DFT results

AlN (0001) face bearing NH3 on one in four first-layer Al atoms and NH2 on all the others, once it has adsorbed 4.0 HCl/nm², reaction HCl(g) → HCl(surface, split or whole), 1.00 nm² slab cell by HSE06//r2SCAN+rVV10 (remark: not checked against measurements; the polar slab has an unscreened field) → mean energy of reaction for building up this coverage from zero -1.16 eV, coverage-averaged reaction energy, 2.0 nm⁻² → this coverage -0.94 eV
the aqueous cleavage of the Si-N bond of Si(OH)3-NH2 (a cluster model of silicon nitride) by HF, 6 further explicit waters, etchant at 1 mol/L, associative path by PBE0-D3(BJ)/SMD//B3LYP-D4 (remark: this method missed its lab check) → ΔG_RC relative to isolated reactants (T = 25 °C) -15.7 kJ/mol, Gibbs free energy of the first transition state (Si-F bond formation) relative to the separated reactants at 25 °C 20.4 kJ/mol, Gibbs free energy change for forming the intermediate adduct from the separated reactants at 25 °C -38.2 kJ/mol, Gibbs free energy of TS2 (Si–N bond cleavage with H transfer) relative to the separated reactants at 25 °C -17.5 kJ/mol, relative Gibbs energy of the post-reaction complex (25 °C, separated reactants as zero) -51.3 kJ/mol